First-principles data

AlPS4 in No. 112, temperature: 300 K | r2SCAN+rVV10 | κL along a in a single 100 nm grain: 5.7 W/(m·K) | b-axis κph within one 100 nm crystallite: 5.7 W/(m·K) | intragrain lattice thermal conductivity along c for a grain size of 100 nm: 0.61 W/(m·K)